Calculated properties

PBEsol on HSE06 geometries predicts that a sulfur–oxygen defect pair (S_O–O_i) in quartz (silica) (No. 154) (charge +1, spin 1/2, about C1 symmetry, nucleus: S with 1 O at 1.57 Å and 1 Si at 2.17 Å, part of the defect and with the most spin) has a Voronoi spin population of the atom of 0.624 electrons.

r²SCAN+rVV10 predicts that O3 on GaN(0001) with H bonded to the outermost Ga layer, one free Ga site per four (coverage 0.95 per nm², intact) (remark: not checked against measurements; the gap nearly closes, so it's sensitive to the cell and method; the slab has an unscreened polarization field; at best metastable, as a reacted form is lower in r2SCAN+rVV10; a bond of the surface opens) has an adsorption energy, defined as E(adsorbate/surface) − E(surface) − E(free adsorbate) of -1.58 eV.

HSE06-D3(BJ)//r²SCAN+rVV10 gives the ligand transfer F* + TiBr4 → Br* + TiFBr3, which hands Br to a top Zr atom (originally bonded to 6 F) on β-ZrF4 (100) surface (1.54 nm² cell) (remark: r2SCAN+rVV10 missed its lab check on barriers; a higher saddle may lie on the way; a more strongly bound state lies off this path; the saddle may be that of another motion) an overall energy barrier, desorption included (largest energy rise from any state to any later state) of 0.99 eV.

r²SCAN molecular dynamics predicts that the recoil ejection of HfF from the surface of reconstructed bare monoclinic HfO2(001) with O then replaced by 2 F at 2.8 per nm² (kick along the outward normal to the group HfF as a whole with ligands that it shared with its neighbours, which has 4 Hf-O, 1 Hf-F and 1 F-Hf bonds to the surface and whose Hf lies 1.21 Å below the highest atom, 1.06 nm² cell at 0 K, one trajectory after a recoil of 21.16 eV, the departing fragment being the kicked atoms with any ligands that hung on them, less any that have broken away) has an out-of-plane kinetic energy of the departing fragment at 13.07 fs of 18.91 eV, an out-of-plane kinetic energy of the departing fragment at 23.72 fs of 16.35 eV, an out-of-plane kinetic energy of the departing fragment at 37.65 fs of 13.08 eV, an out-of-plane kinetic energy of the departing fragment at 52.64 fs of 9.84 eV, an out-of-plane kinetic energy of the departing fragment at 69.54 fs of 7.15 eV and an out-of-plane kinetic energy of the departing fragment at 90.71 fs of 4.66 eV.

HSE06 ΔSCF on r²SCAN+rVV10 geometries gives a Ru atom (in a molecule with no bond to the surface; bonded to 10 C) of intact adsorbed (2,4-dimethylpentadienyl)(ethylcyclopentadienyl)ruthenium on hydroxylated α-Al2O3(0001), with 15.3 bridging OH per nm² (coverage 0.73 per nm²) (remark: not checked against measurements; less sure for a transition metal in a compound) a core-level Ru 3d5/2 binding-energy shift (relative to Ru bonded to 10 C in gaseous Ru(EtCp)(dmpd)) of -0.83 eV.

RPBE ΔSCF on r²SCAN+rVV10 geometries predicts that a Hf atom (in Cl3Hf; bonded to 3 Cl, and to 2 O and W of the surface) of the adsorbed product of the step HfCl4 → HfCl3* + Cl* on O-covered W(110) (0.50 ML, threefold sites, 2×1) (coverage 0.88 per nm²) (remark: not checked against measurements; the product may have lower forms; less sure for a transition metal in a compound) has a work-function-corrected Hf 4f7/2 binding energy shift vs. Hf with 4 bonded Cl neighbours in HfCl4 vapour (Φ of the adsorbate-free surface added) of -2.84 eV.

r²SCAN+rVV10 predicts that a gain peak (mostly the bend of CH bonded to two C and Pt) in the infrared difference spectrum (after less before, reacting groups only, field normal to the surface, 20 cm-1 line width) of the step Pt(MeCp)Me3 → C9H15Pt* + H* (Pt(MeCp)Me3 dissociates at a C-H bond of the ring's methyl) on p(2×2)-O on Ru(0001) at a quarter monolayer in hcp hollows (1.0 nm² cell) (remark: not checked against measurements; the product may have lower forms) has a ΔIIR gained per cell (equal-height single line) of 9.4 km/mol.

spin-polarized r²SCAN+rVV10 on geometries relaxed without spin gives a (001)-oriented polar orthorhombic Hf0.5Zr0.5O2 film (space group Pca2_1) between two short-circuited RuAl(110) electrodes (8 cation planes thick, ordered alloy, CsCl-type RuAl strained to fit the film, abrupt single-domain model, polarization counted from cubic fluorite, with 1/2 O removed and 1/2 F added for each outermost cation at its top interface, polarized toward the top interface) (remark: the same calculation in HSE06 missed its lab check) an electron barrier height for polarization directed away from the interface of 1.69 eV, a Schottky barrier for electrons ΦBn (P toward the contact) of 2.26 eV, a hole injection barrier at the electrode from which the polarization points away of 2.93 eV and a hole Schottky barrier height with polarization pointing toward the interface of 2.36 eV.

r²SCAN-D4//ωB97X-D3(BJ) predicts that vapor-phase Cr(C2H4)(CO)4 splitting into neutral Cr(CO)4 and C2H4 fragments (remark: not checked against measurements) has a bond dissociation energy at 0 K of 1.51 eV.

PBEsol on HSE06 geometries gives a nitrogen–vacancy defect pair (N_O–Va_Mg) in magnesium oxide (charge +1, spin 1, about Cs symmetry, nucleus: O with 5 Mg at 2.00 to 2.07 Å, 2.97 Å from the atom with the most spin) an isotropic part of the ¹⁷O hyperfine tensor of -2.00 MHz, a ¹⁷O anisotropic hfi parameter (A∥ − a)/2 of -1.96 MHz, a ¹⁷O quadrupole coupling constant of 0.89 MHz and a Voronoi spin population of the atom of 0.021 electrons.

DFT-r2SCAN gives an O atom (bonded to 3 In and 1 Zn; 2.99 Å from the defect) at an O vacancy holding two H (charge 0; as two H on metals; the missing O was bonded to 3 In and 1 Zn; nearest metals Zn at 1.9 Å, In at 2.1 Å, In at 2.2 Å, In at 2.8 Å and In at 3.0 Å) in a-InZnO (In:Zn = 1:1) (remark: not checked against measurements; a learned potential made the glass; with the core hole its sign may differ) an O 1s binding energy shift in the initial-state approximation, relative to the O mean in the pristine film of 0.41 eV and an O 1s binding energy shift in the initial-state approximation, relative to the same atom without the defect of 0.16 eV.

RPBE predicts that the Sigma 5 (210)[001] symmetric tilt GB in fcc iridium (pulled along its normal at 0 K with the lateral lattice held, 30-site bicrystal 3.9 Å across at its narrowest with boundaries 13 Å apart, 450 eV cutoff) (remark: not checked against measurements; less sure, as a step didn't converge; a rearranged structure's, as it gave way in part first, so it may depend much on the loading steps; usually a few % past an instability) has a theoretical tensile strength (peak normal stress) of 27.5 GPa.